Calculated properties

## (0001)-oriented O6 Y3 Zr1 surface in No. 148
r²SCAN results
remark: may be polar
surface energy σ: 1.10 J m⁻²

## B4 Ca1 La2 O12 Th1 in No. 2
r²SCAN results
mass density: 5.42 g/cm³
formation energy ΔEcp relative to the most competing phases: 29 meV/atom
atomisation energy per atom: 7.04 eV atom⁻¹

## Mo19 S32 in No. 160
r2SCAN+rVV10 results
E_f: -0.76 eV atom⁻¹

## Ag1 B2 Os3 in No. 187
r2SCAN+rVV10 results
net spin moment: 0.00 μB per atom

## In5 O12 Sn2 Zn1 in No. 24
r²SCAN results
B0: 161 GPa

## PbTa2O6 in R-3m, (10-14) surface
r²SCAN results
ionization energy: 6.80 eV

## Hf1 N1 Nb1 O1 S2 in No. 4
r2SCAN+rVV10 results
mass density: 6.88 g/cm³
formation energy ΔEcp relative to the most competing phases: 66 meV/atom
atomisation energy per atom: 6.48 eV atom⁻¹

## orthorhombic PdSe2 in No. 61, start: HSE06, carriers: electrons
G0W0@HSE06 results
smallest principal electron effective mass (G₀W₀): 0.31 mₑ
largest principal electron effective mass (G₀W₀): 0.72 mₑ
assured DOS mass md* for electrons from G₀W₀: 1.02 mₑ
Nv*K* (electrons, G_0W_0): 4
assured Fermi surface complexity factor for electrons from G0W0: 4